MgSnGeO5 in C2/c | HSE06 | calculated E$_{gap}$: 3.92 eV
Mn$_{6}$STe$_{5}$ in R32, rhombohedral | r2SCAN (remark: not the ground state; doubtful: it relaxed to a cell whose proportions differ from the given one's by over 8%) | calculated E$_{gap}$: 0.00 eV
AlCu$_{2}$Sr$_{2}$ in R$\bar{3}$m, rhombohedral, +2.4% biaxial strain parallel to (0001), zero out-of-plane strain | HSEsol | calculated E$_{gap}$: 0.00 eV
Pb3Hg2Te5 in R-3m | r2SCAN | calculated E$_{gap}$: 0.00 eV
Cd$_{4}$Se$_{7}$TeZn$_{4}$ in Pmm2, orthorhombic | PBEsol | calculated E$_{gap}$: 0.56 eV
AsPSb$_{2}$Ta$_{4}$ in P$\bar{3}$m1, trigonal | HISS (remark: doubtful: it relaxed to a cell whose proportions differ from the given one's by over 8%) | calculated E$_{gap}$: 0.00 eV
CoF$_{6}$Rb$_{2}$ in Fm$\bar{3}$m, cubic, -1.2% [001] uniaxial strain | r2SCAN | calculated E$_{gap}$: 0.93 eV
Al$_{6}$As$_{6}$GaN in Cm, monoclinic, -1.2% [100] uniaxial strain | LMBJ | calculated E$_{gap}$: 1.10 eV